Calculated properties

| formula | space group | method | remark | formation energy [eV/atom] |
|---|---|---|---|---|
| KTlTe2 | I4/mcm | PET-OMat-S (machine-learned potential) | - | -0.53 |
| orthorhombic Sr₂OSe | Cmcm, #63 | SevenNet-l3i5 (machine-learned potential) | - | -2.31 |
| tetragonal Ta₂Nb₂Ru | I4/mmm, #139 | r2SCAN meta-GGA | - | -0.25 |
| monoclinic Li₂CaI₄ | C2/m, #12 | DFT-LDA | doubtful: it includes the strain energy of another functional's geometry | -1.66 |
| orthorhombic Y₂HfO₅ | Cmcm, #63 | r2SCAN meta-GGA | - | -3.91 |
| monoclinic ScGaSi₂O₇ | C2, #5 | AM05 | doubtful: it includes the strain energy of another functional's geometry | -2.72 |
| orthorhombic Ba₃Sr₃Mg₃Zn₂HgN₃ | Pmmm, #47 | PET-OMat-S (machine-learned potential) | - | -0.35 |
| triclinic P₄SeS₅ | P1, #1 | rev-vdW-DF2 | doubtful: it relaxed to a cell whose proportions differ from the given one's by over 8% | -0.21 |
| hexagonal Mg₃Y₃RhPd₂ | P6̄2m, #189 | r2SCAN meta-GGA | - | -0.68 |
| monoclinic Fe₂Pt₄Ni₃ | C2/m, #12 | r2SCAN meta-GGA | doubtful: it includes the strain energy of another functional's geometry | -0.23 |
| rhombohedral GaAl₂B₂As₅ | R3m, #160 | rev-vdW-DF2 | doubtful: it includes the strain energy of another functional's geometry | -0.07 |
| monoclinic TaAg₃Pt | Cm, #8 | r2SCAN meta-GGA | - | 0.01 |